{"formula": "TiSi2", "sg": "Fddd, no. 70", "case": "Li solute, chemical potentials bounded by the elemental phases or spontaneous vacancy formation, competing compounds not considered", "xc": "r²SCAN", "remark": "this method missed its lab check", "activation energy for Si-vacancy-mediated diffusion at equilibrium under Ti-rich conditions, referenced to the most stable site [eV]": 2.30, "equilibrium activation energy for diffusion by the Si vacancy mechanism, relative to its most stable site (Si-rich limit) [eV]": 3.37}